DFT results

Calculations on the ionizing electron–molecule collision e + Sr(O2CH) → O2CH + Sr⁺ + 2e in the gas phase with CCSD(T)//ωB97X-D3(BJ) (remark: not checked against measurements) yield a thermochemical threshold energy at 0 K of 10.48 eV. With PBE0-D3(BJ)//ωB97X-D3(BJ), we obtain for the gas-phase dissociative ionization e⁻ + MoO2MeCl → MoO2Cl + CH3⁺ + 2 e⁻ (remark: not checked against measurements) a thermochemical threshold energy at 0 K of 12.94 eV.